Simulation summary

La5Si2Te (Fmmm)
functional: PBEsol+D3(BJ)
N(E) within ~0.4 eV of EF: 1.206 states/eV per atom

InZn2Ba4 (R-3m), (0001)-oriented surface, 9.3 Å thick layer
functional: r²SCAN+SOC
N(E) within ~0.2 eV of EF: 0.860 states/eV per atom

dilithium peroxide (P-6m2), (11-20)-oriented surface, 4.7 Å thick layer
functional: PET-MAD-S 1.6 (machine-learned potential)
surface formation energy: 1.11 J/m2

InTi3N2 (P6_3/mmc), neutral In-on-Ti antisite (In_Ti) (6-fold site), relative to the pure elements, supercell of 48 atoms
functional: DFT (LDA)
remark: doubtful: it includes the strain energy of another functional's geometry
formation enthalpy: 6.90 eV